Calculated properties

With PBE0-D3(BJ), we obtain for the gas-phase reaction WCl5(CO) → WCl5 + CO (remark: this method missed its lab check; spin-orbit coupling is treated only roughly) a bond-breaking enthalpy at 298 K of 50.5 kJ/mol and a ΔS_rxn at 298 K and 1 bar of 146 J/(mol K). Calculations on an In atom (bonded to 6 O; 3.59 Å from the defect) at interstitial H (charge -1; as H on metal; nearest metals Zn at 1.7 Å, Ga at 1.9 Å, Zn at 2.6 Å, Ga at 2.9 Å and In at 3.0 Å) in amorphous In-Ga-Zn oxide (In:Ga:Zn = 1:2:1) with LAK on r2SCAN geometries (remark: such values missed their lab check, which had only other elements; a learned potential made the glass; usually not the lowest form at this charge; includes a lasting rearrangement of the glass; the sign means little, as η is near 1) yield an indium-115 quadrupolar coupling C_Q of -109 MHz. Calculations on an isolated pair of neutral Co and Br atoms (lowest electronic state found, relative to the separate atoms) with scalar-relativistic PBE0 (remark: not checked against measurements) yield a V(r = 0.6 Å) of 843.9 eV, a V(r = 0.7 Å) of 490.9 eV, a V(r = 0.8 Å) of 289.7 eV, a V(r = 0.9 Å) of 169.7 eV, a V(r = 1 Å) of 102.5 eV and a V(r = 1.1 Å) of 62.97 eV. With GGA-PBEsol, we obtain for rutile TiO2 ((111) film strained 25% of the way to the lattice of MoO2, space group C2/c, the ideal rutile cell's axes a ≤ b) (remark: not checked against measurements) a unit-cell edge length a of 4.625 Å, a lattice parameter b of 4.625 Å, a unit cell parameter c of 2.932 Å, a V/Z of 31.36 Å³ and a largest absolute difference between a cell angle and 90° of 0.8 deg. With r2SCAN+rVV10, we obtain for a single Ru adatom on Ru(0001) with a quarter monolayer of O (remark: the adatom is metastable, as it's lower once it enters or rearranges the surface; the slab's magnetism may be an artefact; the added element's arrangement is assumed) a shortest distance to an O atom at the most stable adsorption site of 1.83 Å, a height h at the preferred adsorption site, above the top atom of the clean surface of 0.59 Å, a net Bader charge at the lowest-energy adsorption site of 0.39 e and a magnitude of the adatom's Hirshfeld magnetic moment (spin only) at the lowest-energy site of 0.00 μB. With CCSD(T)//ωB97X-D3(BJ), we obtain for the gas-phase ion-pair formation e⁻ + InH(NMe2) → In(NMe2)⁺ + H⁻ + e⁻ (remark: not checked against measurements) a 0 K thermochemical limit for the reaction of 7.26 eV. With r2SCAN+rVV10, we obtain for the reaction Si-O + CH3OH → Si-OCH3 + H-O of one molecule with one Si-O bond in SiO2 in the amorphous state (state: pre-reaction complex, site: one bond selected for low TS energy, length: 1.63 Å, attacked Si neighbours: 4 O, leaving O neighbours: 2 Si, bond angle at leaving O: 125°) (remark: a learned potential made the glass) an internuclear distance r between the attacked silicon and the leaving oxygen of 1.70 Å, a distance between the attacked Si and the O of the molecule of 1.90 Å, a distance d(O–H) between the molecule's O and the H being transferred of 0.97 Å and a d(O_leaving–H_transferred) of 2.02 Å. With r2SCAN+rVV10, we obtain for (cyclopentadienyl)tris(dimethylamido)hafnium adsorbed on a full inhibitor layer of iodoethane (bound by EtI → C2H5* + I*; 1.7 per nm²) on a-HfO2 (6.7 OH/nm²) (simulation cell cross-section 1.19 nm²) (remark: one patch of a glass that a learned potential made) a shortest adsorbate–surface H–Hf distance (H of the adsorbate, Hf of the surface) of 3.21 Å, a precursor Hf height above the top non-hydrogen atom of the undisturbed layer of 2.0 Å and a net Bader charge of the adsorbed molecule of 0.01 e. With PBEsol ΔSCF on r2SCAN+rVV10 geometries, we obtain for an F atom (in F4Hf; bonded to Hf; one of 3 alike) of reacted HfF4 (turned into ClF4Hf (with Cl from the slab, on Si)) on Si(100)-(2×1) with the dangling bond of every dimer atom saturated by one Cl (surface concentration Γ = 0.85 nm⁻²) (remark: its lab check passed, but had no case like this; other products may be lower) a BE(F 1s) relative to E_vac of the surface prior to adsorption (single-line experimental calibration) of 690.25 eV. Calculations on the gas-phase dissociative electron attachment e⁻ + As(tBu) → As + tBu⁻ with PBE0-D3(BJ)//ωB97X-D3(BJ) (remark: not checked against measurements) yield a 0 K thermochemical limit for the reaction of 2.27 eV. With r2SCAN+rVV10, we obtain for a Cl atom (bonded to Al, and to Ir of the surface) of intact adsorbed AlMeCl2 on bare Ir(111) (coverage 0.98 per nm²) a d(Cl–Al) of 2.24 Å, a r(Cl_ads–Ir_surf) of 2.49 Å and a height z (z = 0 at the top heavy atom of the adsorbate-free surface) of 2.6 Å. Calculations on a Si atom (bonded to 4 Si at 2.35 to 2.36 Å; 7.2 Å into the Si from the Si/SiO2 interface at the channel's lower face) in a stack of HfO2/SiO2 on Si(001) (model 2) with r2SCAN ΔSCF on HSE06 geometries (remark: atoms' shifts narrowly missed their lab check; one small model of the interface; the frozen core made Si's shifts 12% too large in test molecules) yield a Si 2p binding energy shift relative to the average inside the Si layer of -0.01 eV. With ωB97M-V//ωB97X-D3(BJ), we obtain for Al⁻ formation from gaseous Al(OH2) by electron attachment with loss of neutral H2O (remark: not checked against measurements; a structure keeps a stray imaginary mode; the neutral has a lower form) a 0 K thermochemical limit for the reaction of -0.01 eV. With r²SCAN, we obtain for a Ga atom (bonded to 5 O; 3.72 Å from the defect) at an O vacancy (charge +2; the missing O was bonded to 1 In and 3 Zn; nearest metals Zn at 2.0 Å, Zn at 2.3 Å, In at 2.4 Å, Zn at 2.6 Å and Zn at 3.3 Å) in a-InGaZnO (In:Ga:Zn = 1:1:4) (remark: not checked against measurements; a learned potential made the glass; without the cell's charged background, about 0.2 eV higher per unit of positive charge; with the core hole its sign may differ) an initial-state Ga 1s core-level shift (CLS) from the mean Ga binding energy in the defect-free film of -0.25 eV and a defect-induced initial-state shift in the Ga 1s binding energy of the same atom of 0.08 eV. Calculations on an O atom (bonded to C, and to Zr of the surface; O-C 1.17 Å, O-surface Zr 2.44 Å; one of 2 alike) of intact adsorbed Mo(CO)6 on clean (-111)-oriented monoclinic ZrO2 surface (surface concentration Γ = 0.75 nm⁻²) with r2SCAN+rVV10 yield a height z (z = 0 at the top heavy atom of the adsorbate-free surface) of 1.4 Å. With HSE, we obtain for an N vacancy near the interface of Si3N4 on the polar faces of Al0.25Ga0.75N (1.4 Å into the Al0.25Ga0.75N from interface 1, the metal face, (0001), of Al0.25Ga0.75N against Si3N4, total charge +1, reaction: the N vacancy + H2 → 2 H on its cations) (remark: one path at one site in one model; the start is hardly a minimum; not checked against measurements) an activation barrier in the forward direction of 0.01 eV and an energy of the final state relative to the initial state of -1.87 eV. With r²SCAN, we obtain for Sc on In's site in bixbyite In2O3 (Ia-3) (on the 24d site with 6 O neighbours at a mean 2.19 Å) a QTAIM charge of the Sc atom with the defect in the 0 charge state of 2.12 e. With r2SCAN+rVV10//rev-vdW-DF2, we obtain for the reaction cyclo[CCHCHCHCH]* + O* → cyclo[CCCHCHCH]* + OH* on Mo(111) (remark: not checked against measurements) a reaction energy relative to isolated adsorbed species, without coadsorbate interactions of -0.20 eV. With r2SCAN+rVV10, we obtain for a ferroelectric o-phase (Pca21) Hf0.5Zr0.5O2 (111) layer between two grounded Ru (0001) contacts (6 cation planes thick, ordered alloy, hcp Ru strained to fit the film, abrupt single-domain model, polarization counted from cubic fluorite, polarized from bottom to top, with one O vacancy just under cation plane 2 from the bottom (by its place in the cubic fluorite), on a site that is threefold in the bulk, one per 45 Å², neutral cell, planes counted from the interface that the polarization points away from) (remark: not checked against measurements; the defect is spread over several sites) an average cation Bader charge in cation layer 1 of 2.51 e, an average cation Bader charge in cation layer 2 of 2.66 e, an average cation Bader charge in cation layer 3 of 2.67 e, an average cation Bader charge in cation layer 4 of 2.67 e, an average cation Bader charge in cation layer 5 of 2.67 e and an average cation Bader charge in cation layer 6 of 2.52 e. With ωB97M-V//PBE0-D3(BJ), we obtain for the gas-phase reaction Ti(NMe2)3(NiPr2) → Ti(NHiPr)(NMe2)3 + propene (remark: not checked against measurements) a reaction enthalpy at 298 K of 70.9 kJ/mol, a ΔG_rxn at 298 K and 1 bar of 9 kJ/mol, a ΔG_rxn at 500 K and 1 bar of -32 kJ/mol and a ΔG_rxn at 700 K and 1 bar of -72 kJ/mol. Calculations on gaseous Ti(N(CH3)2)4 (10 Pa in 100 Pa of N2) with unimolecular rate theory on r2SCAN-D4//PBE0-D3(BJ) (remark: the same calculation in ωB97M-V missed its lab check on main-group rates) yield a log10 of the total first-order rate constant for one-step unimolecular decomposition, in s⁻¹, at 100 °C of -10.7, a log10 of the total first-order rate constant for one-step unimolecular decomposition, in s⁻¹, at 200 °C of -4.3, a log10 of the total first-order rate constant for one-step unimolecular decomposition, in s⁻¹, at 300 °C of -0.2, a log10 of the total first-order rate constant for one-step unimolecular decomposition, in s⁻¹, at 400 °C of 2.1 and a temperature at which the total single-step unimolecular decomposition rate constant reaches 0.01 s⁻¹ of 250 °C. With r²SCAN, we obtain for orthorhombic SrNiGe (Pnma) (geometry optimized at the r²SCAN level, axis convention b < a < c) an areal ballistic conductance for transport normal to the (111) plane of 0.299 ×10¹⁵ S/m². With r²SCAN, we obtain for H_i-O_i in zinc-blende Si0.5Ge0.5 (an ordered alloy, charge -1, Cs symmetry, atom: the defect's O, with 1 Si and 1 Ge as neighbours) a highest local vibrational mode (LVM) frequency with only this atom allowed to move of 792 cm⁻¹, a ν̃_E (intermediate-stiffness axis, all other atoms fixed) of 481 cm⁻¹ and a ν̃_E (softest axis, all other atoms fixed) of 155 cm⁻¹. With HISS, we obtain for a Si dangling bond (backed by three Si) with added Cl near the interface of Al2O3 on Si(001) (0.9 Å into the Si from interface 1, the upper (001) face of Si against Al2O3) (remark: one site in one model; the site was built around H, so may be tight; a lower structure may be missing; the passivant also bonds to other atoms; not checked against measurements) a passivation reaction energy referenced to molecular Cl2 (EF at Si mid-gap, negative = exothermic) of -1.34 eV and a reaction energy for passivation by HCl with release of 1/2 H2 (EF at Si mid-gap, negative = exothermic) of -0.32 eV. With rev-vdW-DF2, we obtain for Hf(NH3)Cl2 on the mixed hafnium/nitrogen-terminated HfN (100) surface (remark: the program warned about an electronic state) a net Bader charge of the adsorbate of -0.34 e, a work function shift on adsorption at 1 adsorbate per 1.03 nm² of -0.57 eV and an ω_max of the adsorbate (harmonic) of 3452 cm⁻¹. Calculations on the pre-reaction complex of the gas-phase ligand exchange TaBr5 + SiH3N(CH3)2 → Ta(N(CH3)2)Br4 + SiH3Br (calculated as a singlet) with ωB97X-D3(BJ) yield a r_Ta–Br (bond cleaved in the reaction) of 2.49 Å, a Mayer bond order of the reaction's scissile Ta–Br bond of 1.08, a r_Si–N (bond cleaved in the reaction) of 1.81 Å, a Mayer bond order of the reaction's scissile Si–N bond of 0.86, a d(Ta–N) for the bond formed by the reaction of 2.43 Å and a MBO of the Ta–N bond that forms in the reaction of 0.37. With HSE, we obtain for the Ga_Ti defect in rutile (TiO2) (charge 0, spin 1/2, about C1 symmetry, nucleus: O with 3 Ti at 1.92 to 2.01 Å, 2.74 Å from the atom with the most spin, mean of 2 alike) an isotropic hyperfine interaction with the oxygen-17 nucleus of -3.06 MHz, an anisotropic ¹⁷O hyperfine coupling constant b (A∥ = a + 2b) of -3.35 MHz, a CQ(¹⁷O) of 1.69 MHz, a nuclear quadrupole coupling asymmetry η of 0.75, a N↑ − N↓ in the atom's Voronoi cell of 0.017 electrons and a s contribution to the site's PAW-sphere spin magnetisation of 0.001 electrons. With r2SCAN+rVV10, we obtain for the reaction Si2H6(g) → SiH3* + SiH3* (dissociative adsorption; SiH3 goes to the C atom and SiH3 to the Si atom) at an atom of a step's edge and a top atom bonded to it (bare C and bare Si) on otherwise hydrogen-terminated 4H-SiC(0001) surface with steps one bilayer high (periodic surface cell, 2.62 nm²) (remark: not checked against measurements) an E_ads before reaction (negative = bound) of -0.70 eV and a reaction energy from separated reactants to product of -2.59 eV. Calculations on HCl attack on an Y(OH)2(H2O)-OY(OH)2(H2O) cluster representing Y2O3 with Y–O bond rupture in aqueous medium (with 3 extra waters treated explicitly, 1 mol L⁻¹ preassembled etchant, metal first coordinates the incoming group) with r2SCAN-D4/SMD//B3LYP-D4 (remark: this method missed its lab check; the metal has fewer neighbors than in many solids, so may react far more easily than its film; the metal may hold too few waters; ωB97M-V's barriers on metals are below measured ones; forms with a further bridge, which can be much lower, were left out) yield a Gibbs free energy barrier at 25 °C (largest rise from the reactants or any preceding minimum) of 48.2 kJ/mol and a decadic logarithm of the Eyring–Polanyi rate per bond in s⁻¹ at 25 °C with the pre-formed etchant complex at 1 mol dm⁻³ of 4.3. With HSE06 on r2SCAN geometries, we obtain for an O atom (bonded to 1 In and 3 Zn; 3.73 Å from the defect) at interstitial H (charge -1; as H on metal; nearest metals Zn at 1.8 Å, In at 1.9 Å, Zn at 2.0 Å, Zn at 3.0 Å and In at 3.1 Å) in amorphous In-Zn-O with In:Zn = 1:1 (remark: such values missed their lab check; a learned potential made the glass; it may ionize in a larger cell; usually not the lowest form at this charge; the sign means little, as η is near 1) a nuclear quadrupole coupling constant C_Q of ¹⁷O of -2.33 MHz. Calculations on the surface dissociation step Ti(NH3)Cl4* + * → Ti(NH2)Cl4* + H* on N/Ti-terminated TiN(100) with harmonic transition-state theory on optB88-vdW//rev-vdW-DF2 (remark: the same calculation in rev-vdW-DF2 missed its lab check on barriers; a much lower path may exist) yield a log10(k1/s⁻¹), forward step, T = 200 °C of -5.3, a log10(k1/s⁻¹), forward step, T = 300 °C of -2.3, a log10(k1/s⁻¹), forward step, T = 400 °C of -0.2 and a log10 of the reverse rate constant in s⁻¹ at 300 °C, per site at unit coverages of 4.0. Calculations on the reaction [CHO2]* + HfCl4 → Cl* + [CHO2]HfCl3* at a full inhibitor layer of HCOOH (bound by HCOOH → CHO2* + ½ H2; 7.4 per nm²) on W(110) (clean surface) (simulation cell cross-section 1.48 nm²) with r2SCAN+rVV10 (remark: not checked against measurements) yield a reaction energy from the separated reactants to the adsorbed products of 0.25 eV.